First-principles data

Calculations on the reaction [C2H3O2]* + Ru(EtCp)(dmpd) → dmpd* + [C2H3O2]Ru(EtCp) (Ru(EtCp)(dmpd) = (2,4-dimethylpentadienyl)(ethylcyclopentadienyl)ruthenium) at a full inhibitor layer of acetic acid (bound by AcOH + OH* → C2H3O2* + H2O; 3.4 per nm²), less one molecule per cell, on amorphous SiO2 film surface with an areal OH density of 4.1/nm² (1.45 nm² cell, gas at 10 Pa) with transition-state theory on rev-vdW-DF2//r2SCAN+rVV10 (remark: not checked against measurements; a higher saddle may lie on the way; from a constrained structure, not a true saddle; one patch of a glass that a learned potential made; the slab has a lower form; with estimated vibrations) yield a log10 of the rate constant from the adsorbed state in s⁻¹ at 250 °C of -27.5.

With r2SCAN on r2SCAN+rVV10 geometries, we obtain for a surface Al atom (bonded to O and 3 N; 1.6 Å below the surface's top heavy atom; one of 6 alike) of (10-10) surface of AlN with one OH group bound to each outermost aluminum atom and one hydrogen atom to each outermost nitrogen atom (remark: the surface is metastable, as it has a lower form) a Q_Bader of Al (ground state) of 2.42 e and an atoms-in-molecules (AIM) charge on Al with the core vacancy present and its charge counted of 2.77 e.

With r2SCAN + dilute-defect thermodynamics with r2SCAN vibrations, we obtain for Mo vacancy in Al8Mo3 (space group C2/m) (site of multiplicity 4 and symmetry m, cell with β = 101°) (remark: this method missed its lab check on diffusion in compounds; uses lower magnetic states in which it wasn't relaxed) a log₁₀ of the thermal-equilibrium defect concentration per lattice site at 400 °C at exact stoichiometry of -15.9, a log10 of the equilibrium defect concentration per lattice site at 400 °C with 0.2 at.% excess Al of -7.3 and a log10 of the equilibrium defect concentration per lattice site at 400 °C with 0.2 at.% excess Mo of -23.8.

Calculations on a Zn atom (neighbours O at 1.95, 2.07, 2.09 and 2.11 Å; nearest metal Zn at 2.75 Å; 2.35 Å from the defect) at an O vacancy (charge +1; the missing O was bonded to 2 In, 1 Ga and 1 Zn; nearest metals In at 1.9 Å, Zn at 2.3 Å, In at 2.8 Å, Ga at 3.3 Å and Ga at 3.4 Å) in non-crystalline InGaZnO4 formed by cooling at 270 kelvin per picosecond with DFT (r2SCAN) (remark: a learned potential made the glass; it may ionize in a larger cell; this form is never the stable one in HSE06) yield a s-projected atomic spin population (PAW sphere) of 0.010 electrons, a p-orbital spin population in the atom's PAW sphere of 0.008 electrons and a spin-up minus spin-down d occupation in the atom's PAW sphere of 0.006 electrons.

With r2SCAN + T-matrix and Boltzmann transport, we obtain for Li incorporated on the C sublattice (Li_C) in 4H-SiC (4H polytype, quasi-cubic (k) C site, charge -1, Li relaxed off the site, like an interstitial beside a vacancy, no free-carrier scattering, 1e20 defects/cm³, averaged over directions) (remark: this method missed its lab check on dopants that give free carriers; the defect's scattering is probably a little low) a phononic thermal conductivity k_ph at 200 K of 353 W m-1 K-1, a phononic thermal conductivity k_ph at 400 K of 143 W m-1 K-1 and a phononic thermal conductivity k_ph at 600 K of 95.7 W m-1 K-1.

Calculations on F interstitial at the (10-12) CTB in Ru (space group P63/mmc) with DFT (r2SCAN) yield a QTAIM charge of F at the energetically most favorable site in the fault of -0.72 e, a distance between fluorine and its closest atom at the energetically most favorable site in the fault of 2.055 Å, a Bader charge of F far from the fault of -0.70 e, a nearest-neighbor distance of F far from the fault of 1.941 Å and a defect relaxation volume away from the fault, in the bulk-like region of 13.2 Å3.

With ωB97X-D3(BJ), we obtain for gaseous GaH3 (name: gallium trihydride) an energy of zero-point vibrations of 0.516 eV.

With r2SCAN-D4//ωB97X-D3(BJ), we obtain for the gas-phase dissociative ionization e⁻ + BH(OiPr) → B(OiPr)⁺ + H + 2 e⁻ (remark: not checked against measurements) a thermochemical threshold at 0 K of 10.86 eV.

With hybrid DFT (HSE06), we obtain for a Si dangling bond (backed by two Si and one O) near the interface of HfSiO4 on Si(001) (0.6 Å into the Si from interface 2, the lower (001) face of Si against HfSiO4, total charge 0, reaction: Si• + HF → Si-F + H) (remark: one path at one site in one model; the released atom ends up bonded, not free; an end point may not be fully relaxed; the path dips below its start; not checked against measurements) an energy of the reaction-path starting point relative to the neutral dangling bond and HF at infinite separation of -0.13 eV.

With r2SCAN+rVV10, we obtain for Pca2₁ HfO2 ((101) film at +2% biaxial strain, uniform polarization reversal with oxygen crossing the cation planes, through Pbcm) a mean anion displacement relative to the cations of 0.729 Å and an effective charge per anion over the polarisation reversal path of -2.06 e.

Calculations on the reaction cyclo[C(CF3)CHC(CF3)OSiHO]* → SiHOC(CF3)(CHC(CF3)(O))* on Rh(111) with RPBE//rev-vdW-DF2 yield an E_TS − E_IS, with the adsorbed reactant as initial state of 0.53 eV.

Calculations on H interstitial near the amorphous HfO2/amorphous SiO2 interface (4.0 Å into the amorphous SiO2 from interface 2, bonded to 1 O at charge +1, bonded to 1 Si at charge -1) with hybrid DFT (HSE06) (remark: one site in one model; its depth differs with its charge) yield a net spin magnetic moment in charge state -1 of 0.00 μB, a H–Si bond length, the shortest bond of the H atom, in charge state -1 of 1.461 Å and an intrinsic atomic orbital charge, H atom, q = -1 of -0.18 e.

With rev-vdW-DF2//r2SCAN+rVV10, we obtain for trimethylchlorosilane (TMCS) on a bare (100)-oriented MgO substrate (coverage 0.71 per nm², reacted: split into SiC3H9 (on O) and Cl (on Mg), 1 Si-Cl bond opened) (remark: not checked against measurements; other products may be lower) a ΔE_ads, reactive, from the gas phase (exothermic < 0) of -0.69 eV.

Calculations on the reaction P(SiH3)3(g) + Cl* → P(SiH3)2* + SiH3Cl(g) (exchange with a surface group; the two bonds swap partners) at a surface Si atom on Cl-covered Si(110) (1.25 nm² cell) with rev-vdW-DF2//r2SCAN+rVV10 (remark: not checked against measurements; includes the strain of a crowded layer) yield a ΔE_ads before reaction (negative if bound) of -0.40 eV, a reaction energy ΔE, separated reactants → separated products of 0.41 eV, a reaction energy from separated reactants to adsorbed products, before desorption of 0.21 eV and an energy of desorption of the gaseous product of 0.20 eV.

Calculations on rutile TiO2 with 2 Ti replaced by Sc and 1 oxygen vacancy in a supercell of 8 formula units (lowest arrangement found, (110) film clamped to the lattice of MoO2, space group Cm) with DFT (PBEsol) (remark: not checked against measurements; for one orientation of the dopants) yield a lowest optical phonon frequency at q = 0 (23-atom cell, no non-analytic correction) of 87 1/cm and an ω_max(Γ) (optical modes, 23-atom cell, no LO-TO splitting) of 870 1/cm.

With DFT (r2SCAN), we obtain for the 80° asymmetrical (5 1 2)/(1 -1 -10) grain boundary of Ru2Al3 (Os2Al3 structure) (remark: not checked against measurements) a grain-boundary energy γ_GB of 1.77 J m⁻².

With vdW-DF2, we obtain for atomic N adsorbed on bare CoSi2(111), ending in a Si-Co-Si trilayer (coverage 0.91 per nm²) (remark: a bond of the surface opens) a shortest N_ads–Si_surf bond distance of 1.80 Å.

Calculations on c-Si (Fd-3m) at a substitutional Bi doping level of 3.9×10²⁰ cm⁻³ (atomic fraction 0.781%) (periodic array of neutral dopants, at the undoped r2SCAN lattice, no spin-orbit coupling) with HSE06 on r2SCAN geometries (remark: not checked against measurements) yield a shift of the valence band maximum on doping, referenced to the host atomic cores of -0.012 eV, a retained spectral weight at the valence band maximum (VBM) of 99 %, a Bi character of the VBM of 1.6 %, a host-core-aligned shift of the conduction band minimum (CBM) with doping of -0.057 eV, a CBM spectral weight of 94 % and a percentage contribution of bismuth to the conduction band minimum (CBM) of 3.7 %.

With optB88-vdW on rev-vdW-DF2 geometries, we obtain for an ordered monolayer of the carboxylic acid C7H6O2 (R-COOH → RCOO* + ½ H2, R = phenyl) on bare Mo(110) (4.09 molecules per nm², 2 per cell) (remark: not checked against measurements; a carboxylate has bent over, and binds through its carbon too) a reaction energy per molecule relative to the uncoated surface and gas-phase molecules (negative = favorable) of -2.73 eV.

Calculations on the reaction [NbO(OH)3(H2O)2] + C6H8O7 ⇌ [Nb(C6H6O7)(OH)3] + 3 H2O in aqueous solution (ligand, in any protonation state: citrate) with r2SCAN-D4/SMD//B3LYP-D4 with 12 explicit outer waters (remark: not checked against measurements, and ωB97M-V/SMD's mean absolute error on binding constants is 1.8 log units) yield a decimal logarithm of the equilibrium constant K at 25 °C of 6.3.

Calculations on the H–Ti complex (H_i–Ti_Si) in β-Si3N4 (charge -2, spin 1/2, about Cs symmetry) with r2SCAN on HSE06 geometries yield a spin population summed over all H atoms of 0.01 electrons, a spin population summed over all N atoms of 0.12 electrons, a spin population summed over all Si atoms of 0.06 electrons and a spin population summed over all Ti atoms of 0.80 electrons.

With a collision-limit estimate on r2SCAN-D4//PBE0-D3(BJ) with Lindemann falloff, we obtain for the gas-phase reaction Co(tmeda)Cl2 → Co(tmeda)Cl + Cl (tmeda: tetramethylethylenediamine) (remark: not checked against measurements) a log10 of the upper-bound first-order rate constant (s⁻¹) at 300 °C under 100 Pa of N2 of -20.2.

Calculations on gaseous BCl(OH2) (name: aquachloroboron) with B2GP-PLYP-D3(BJ)//ωB97X-D3(BJ) (remark: not checked against measurements; the ion is at best metastable) yield an adiabatic EA of 0.37 eV and an anion VDE of 0.70 eV.

Calculations on tricarbonyl(trimethylenemethane)ruthenium adsorbed on a full inhibitor layer of 3-hexyne (bound by hexyne → C6H9* + ½ H2; 2.8 per nm²), less one molecule per cell, on pristine (100) surface of TiN (1.78 nm² cell) with optB88-vdW//r2SCAN+rVV10 (remark: not checked against measurements; its electronic state is in doubt) yield a ΔE_ads for the molecularly adsorbed state (negative = stable) of -0.98 eV.